DFT results

NbSe2Br2 (P-1), (001) surface by r2SCAN+rVV10 => surface energy σ 0.13 J/m²
CaSeO4 (I41/a), (112) surface by r2SCAN meta-GGA => surface energy σ 0.62 J/m²
tetragonal Ni2CdO4 (103) (I41/amd) by r2SCAN+U+rVV10 => surface energy σ 1.21 J/m²
AgAlSnSe4 (I-4), (100) surface by r2SCAN+rVV10 => surface energy σ 0.68 J/m²
cubic CdAgSb (331) (F-43m) by r2SCAN meta-GGA => surface energy σ 0.54 J/m²
orthorhombic RhTiSi (100) (Pnma) by r2SCAN meta-GGA => surface energy σ 2.45 J/m²
monoclinic AlSbI6 (11-1) (C2/m) by r2SCAN+rVV10 => surface energy σ 0.11 J/m²
orthorhombic InHg3I4 (112) (Cmcm) by r2SCAN+rVV10 => surface energy σ 0.19 J/m²
zeta-Cu10Sb3 (10-10) by r2SCAN meta-GGA => surface energy σ 0.66 J/m²
monoclinic Co6Fe (11-2) (C2/m) by r2SCAN meta-GGA => surface energy σ 2.50 J/m²
A15 Nb3Si (221) by DFT (PBEsol) => surface energy σ 2.35 J/m²
rhombohedral Cu5Mg (10-14) (R32) by r2SCAN meta-GGA => surface energy σ 1.35 J/m²
Ag2HgSnS4 (I-42m), (001) surface by r2SCAN+rVV10 => surface energy σ 0.39 J/m²
orthorhombic AlGa2N3 (010) (Imm2) by r2SCAN+rVV10 => surface energy σ 2.26 J/m²
AgCuZnGeTe4 (I-4), (121) surface by r2SCAN meta-GGA => surface energy σ 0.35 J/m²
tetragonal GaTaRh2 (213) (I4/mmm) by r2SCAN meta-GGA => surface energy σ 2.27 J/m²
orthorhombic Ir4MnV3 (221) (Cmmm) by r2SCAN meta-GGA => surface energy σ 2.39 J/m²
orthorhombic NiCo (100) (Pmma) by r2SCAN meta-GGA => surface energy σ 2.31 J/m²
Zr3SnO8 (P1), (-111) surface by r2SCAN meta-GGA => surface energy σ 1.29 J/m²
tetragonal PbTl4Te3 (001) (I4/mcm) by r2SCAN meta-GGA => surface energy σ 0.15 J/m²
trigonal Sn2Na2Ge2O7 (0001) (P-3) by r2SCAN meta-GGA => surface energy σ 0.34 J/m²
CoIr4 (I4/m), (110) surface by r2SCAN meta-GGA => surface energy σ 3.06 J/m²
monoclinic BiTmSr2O6 (11-3) (P21/c) by r2SCAN meta-GGA => surface energy σ 1.28 J/m²
trigonal Cu2IrHf3 (10-12) (P-3m1) by r2SCAN meta-GGA => surface energy σ 1.86 J/m²